First-principles data

Calculations on InH2Cl [#191] with PBEsol yield a calculated energy gap of 0.0 eV.
Calculations on AlIn2As2P [#156] (under 3 GPa pressure) with PBEsol yield a hole effective mass mh* harmonically averaged over directions of 0.133 m_e.
With PBEsol, we obtain for Ag5As [R32] a formation energy of 0.1 eV atom⁻¹.
With PBEsol, we obtain for Pb2KPCl2 [#187] a lattice parameter a of 4.107 Å, a lattice parameter c of 11.56 Å, a density of 5.461 g/cc, an average nearest-neighbor distance of 2.992 Å, a min. Cl–1NN distance of 3.073 Å and a longest Cl bond length in the first coordination shell of 3.191 Å.
With PET-OMAD-S (machine-learned potential), we obtain for Mg2Cd6S3Se5 [#160] (remark: without LO-TO splitting) a highest optical phonon frequency at Γ of 291 cm⁻¹.
Calculations on SnMnAg2S4 [#121] with MACE-MPA-0 (machine-learned potential) yield a G_VRH of 13.05 GPa, an E_Hill of 36.12 GPa, a C11 of 61.37 GPa, a C12 of 49.31 GPa, a C13 of 46.51 GPa and a C33 of 59.39 GPa.
Experiment gives unstrained Fe2O3 (α, R-3c) an ordered moment of 4.9 μB (for Fe). Calculations on Fe2O3 [R-3c] (-2% uniaxial strain along [0001]) with PBE yield an average DOS within approximately ±0.2 eV of the Fermi level of 0.791 states/eV per atom, a spin polarization near the Fermi level of -98.98 %, a maximum spin magnetic moment on a single atom of 0.943 μB, an energy relative to the unstrained structure of 2.525 meV atom⁻¹ and a uniaxial normal stress (compression negative) of -4.513 GPa.
Calculations on ordered CdSe0.25Te0.75 [#160] (+2% (10-10) biaxial strain) with PBEsol yield an energy relative to the unstrained structure of 4.715 meV atom⁻¹ and an avg. in-plane stress (+ = tension) of 1.237 GPa.